DFT results

Compound  Symmetry  Case  Theory  Remark  Highest phonon wavenumber at q = 0 (without LO–TO splitting) [cm-1]
trigonal Na3ClI2  P-3m1, #164  +3% biaxial strain in the (0001) plane, other dimensions held  PBE  without LO-TO splitting  174
orthorhombic Cu3Rh  Cmmm, #65  +0.75% biaxial strain in the (001) plane  PBE  without LO-TO splitting  247
rhombohedral Co9NbTa2  R3m, #160  -  MACE-MPA-0 (machine-learned potential)  without LO-TO splitting  267
rhombohedral Si2AlMo2N5  R3m, #160  -  PET-OMat-S (machine-learned potential)  without LO-TO splitting  810